compound	symmetry	system	experimental value	method	remark	result
ordered Sn0.5Ge0.5S2	P-3m1	-	-	rev-vdW-DF2	-	hole eff. mass (directional harmonic avg.) 0.922 m_0
PbZnSeTe	P3m1	fixed PbCdSeTe cell	-	r2SCAN+rVV10	-	hole eff. mass (directional harmonic avg.) 0.512 m_0
CsO (cesium peroxide)	Immm	+2% uniaxial deformation along [001]	-	GLLB-SC	-	hole eff. mass (directional harmonic avg.) 1.978 m_0
InBN2	P3m1	-	-	PBEsol	-	hole eff. mass (directional harmonic avg.) 0.388 m_0
ordered Ba0.5Ca0.5TiO3	Pmm2	-	-	PBE	doubtful	hole eff. mass (directional harmonic avg.) 1.420 m_0
ordered W0.75Mo0.25Se2	Imm2	(010) biaxial strain, ε_∥ = -2.25%, ε_⊥ = 0	-	TPSS	-	hole eff. mass (directional harmonic avg.) 0.979 m_0
ordered Al0.75Ga0.25Sb0.5As0.5	Cmm2	+2.4% isotropic strain within the (001) plane	-	PBEsol	-	hole eff. mass (directional harmonic avg.) 0.103 m_0; strain energy per atom 8.125 meV/atom; avg. in-plane stress (+ = tension) 2.062 GPa
Na2PdC2	P-3m1	at p = 5 GPa	-	PBEsol	-	hole eff. mass (directional harmonic avg.) 1.621 m_0
K2CaC2O6	R-3m	+4.5% uniaxial deformation along [1-100]	-	PBEsol	-	hole eff. mass (directional harmonic avg.) 2.397 m_0; strain energy per atom 7.326 meV/atom; uniaxial stress (tension positive) 3.827 GPa
ZrGe3O8	C2/m	-	-	mBJ	-	hole eff. mass (directional harmonic avg.) 1.843 m_0
wurtzite silicon carbide	-	+2.4% isotropic strain within the (10-10) plane	unstrained SiC (4H, P63mc): hole mass 1 m_e (density-of-states)	PBE	-	hole eff. mass (directional harmonic avg.) 0.643 m_0
Al3As2Sb	P3m1	-	-	WC	-	hole eff. mass (directional harmonic avg.) 0.227 m_0
LiBS2 (lithium metathioborate)	P3m1	-2% uniaxial deformation along [0001]	-	LDA	-	hole eff. mass (directional harmonic avg.) 0.890 m_0; strain energy per atom 2.555 meV/atom; uniaxial stress (tension positive) -2.742 GPa
antifluorite beryllium carbide	-	-	-	TPSS	-	hole eff. mass (directional harmonic avg.) 0.314 m_0
H12CuSnN2O6	P-1	(100) biaxial strain, ε_∥ = +3%, ε_⊥ = 0	-	MS2	doubtful	hole eff. mass (directional harmonic avg.) 3.317 m_0
ordered In0.5Ga0.5S	-	two-dimensional (2D) nanosheet	-	PW91	doubtful	hole eff. mass (directional harmonic avg.) 2.439 m_0
WSeTe	P-6m2	+0.75% isotropic strain within the (0001) plane	-	PBE+D3(BJ)	doubtful	hole eff. mass (directional harmonic avg.) 0.580 m_0
YBa2NbO6	P4/mmm	-	-	PBE	doubtful: the gap is so narrow that the bands may be inverted	hole eff. mass (directional harmonic avg.) 0.724 m_0
ordered In0.75Al0.25N	Pc	-	-	r2SCAN	-	hole eff. mass (directional harmonic avg.) 0.368 m_0
ordered In0.75Ga0.25Se	P3m1	-	-	PBE+D3(BJ)	-	hole eff. mass (directional harmonic avg.) 0.119 m_0
Li2TiTeO6	R3	-	-	revTPSS	doubtful	hole eff. mass (directional harmonic avg.) 2.240 m_0
CuInGeS4	I-4	+1.2% isotropic strain within the (001) plane	-	LDA	-	hole eff. mass (directional harmonic avg.) 0.410 m_0; strain energy per atom 0.829 meV/atom; avg. in-plane stress (+ = tension) 0.512 GPa
cubic K2SeBr6	Fm-3m	-	-	r2SCAN+rVV10	doubtful	hole eff. mass (directional harmonic avg.) 1.167 m_0
beta-LaSc3B4O12	-	-1% uniaxial deformation along [1-100]	-	PBEsol	-	hole eff. mass (directional harmonic avg.) 1.621 m_0; strain energy per atom 0.398 meV/atom; uniaxial stress (tension positive) -1.137 GPa